{"compound": "BeCdSSe", "space_group": "Pmm2, No. 25", "method": "HSE06 hybrid DFT", "remark": "doubtful: it includes the strain energy of another functional's geometry", "formation enthalpy [eV per atom]": -0.80}
{"compound": "gallium tantalate", "space_group": "Pnc2, No. 30", "method": "SCAN", "remark": "doubtful: it includes the strain energy of another functional's geometry", "formation enthalpy [eV per atom]": -2.67}
{"compound": "CsTiO6Br", "space_group": "P312, No. 149", "method": "r2SCAN+D3(BJ)", "formation enthalpy [eV per atom]": -1.23}
{"compound": "Li4GaBr5", "space_group": "I4/m, No. 87", "method": "HSE06 hybrid DFT", "formation enthalpy [eV per atom]": -1.45}